When a random alloy of As2S2.688Se0.312 in P21/c is calculated with r²SCAN+rVV10, the alloy formation energy relative to the end members is 0.6 meV atom⁻¹, the ΔH_mix/[x(1 − x)] is 0.011 eV per shared site, the density is 3.62 g cm⁻³ and the relative volume deviation from Vegard's law is 0.1 %.

When a random alloy of BaMo0.5Zr0.5(PO4)2 in No. 2 is calculated with r²SCAN+U, the alloy formation energy relative to the end members is 1.5 meV atom⁻¹, the ΔH_mix/[x(1 − x)] is 0.073 eV per shared site, the density is 3.98 g cm⁻³ and the relative volume deviation from Vegard's law is 0.0 %.

We ran r²SCAN on a random alloy of V0.25Lu0.75B2 in P6/mmm and found that its alloy formation energy relative to the end members is 38.7 meV atom⁻¹, its ΔH_mix/[x(1 − x)] is 0.620 eV per shared site, its density is 8.98 g cm⁻³ and its relative volume deviation from Vegard's law is 0.0 %.

We ran r²SCAN on a random alloy of CuGa0.267Sc0.733O2 in No. 166 and found that its alloy formation energy relative to the end members is 21.5 meV atom⁻¹, its ΔH_mix/[x(1 − x)] is 0.439 eV per shared site, its density is 4.99 g cm⁻³ and its relative volume deviation from Vegard's law is 0.1 %.

When a random alloy of CdSe0.629Te0.371 in No. 216 is calculated with r²SCAN+rVV10, the alloy formation energy relative to the end members is 9.3 meV atom⁻¹, the ΔH_mix/[x(1 − x)] is 0.079 eV per shared site, the density is 5.69 g cm⁻³ and the relative volume deviation from Vegard's law is -0.2 %.

When a random alloy of BaBi0.75Zr0.25O3 in No. 221 is calculated with r²SCAN, the alloy formation energy relative to the end members is -3.6 meV atom⁻¹, the ΔH_mix/[x(1 − x)] is -0.096 eV per shared site, the density is 7.50 g cm⁻³ and the relative volume deviation from Vegard's law is -0.4 %.

We ran r²SCAN on a random alloy of Hf0.375Ti0.625O2 in No. 61 and found that its alloy formation energy relative to the end members is 19.8 meV atom⁻¹, its ΔH_mix/[x(1 − x)] is 0.253 eV per shared site, its density is 6.16 g cm⁻³ and its relative volume deviation from Vegard's law is 0.2 %.

When a random alloy of Sn0.125Cd0.875S in No. 186 is calculated with r²SCAN+rVV10 (remark: The cell didn't keep the structure that is given, since its atoms moved up to 1.8 Å from their sites, so its values are those of a distorted form), the alloy formation energy relative to the end members is 18.4 meV atom⁻¹, the ΔH_mix/[x(1 − x)] is 0.336 eV per shared site, the density is 4.77 g cm⁻³ and the relative volume deviation from Vegard's law is -1.7 %.

We ran r²SCAN on a random alloy of La1.792Y0.208O3 in No. 206 and found that its alloy formation energy relative to the end members is 9.1 meV atom⁻¹, its ΔH_mix/[x(1 − x)] is 0.245 eV per shared site, its density is 5.81 g cm⁻³ and its relative volume deviation from Vegard's law is 0.0 %.

When a random alloy of Mg0.5Zn0.5TiO3 in No. 148 is calculated with r²SCAN, the alloy formation energy relative to the end members is -1.0 meV atom⁻¹, the ΔH_mix/[x(1 − x)] is -0.020 eV per shared site, the density is 4.55 g cm⁻³ and the relative volume deviation from Vegard's law is 0.0 %.

We ran r²SCAN+rVV10 on a random alloy of AgInTe1.5S0.5 in I-42d and found that its alloy formation energy relative to the end members is 16.7 meV atom⁻¹, its ΔH_mix/[x(1 − x)] is 0.178 eV per shared site, its density is 5.80 g cm⁻³ and its relative volume deviation from Vegard's law is -0.5 %.

When a random alloy of Zr0.5Hf0.5B2 in No. 191 is calculated with r²SCAN, the alloy formation energy relative to the end members is 1.1 meV atom⁻¹, the ΔH_mix/[x(1 − x)] is 0.013 eV per shared site, the density is 8.59 g cm⁻³ and the relative volume deviation from Vegard's law is 0.0 %.